DFT results

bilayer of GaSe-type GaInS2 (S-Ga-In-S from the bottom) on GaSe-type GaInS2 (S-In-Ga-S from the bottom) in AbbA AbbA stacking, stacking notation starts at the bottom, capitals mark anions by optB86b-vdW (remark: not checked against measurements) => energy relative to AbbA BccB stacking 79.08 meV per unit cell, interlayer spacing between the facing atomic planes 3.734 Å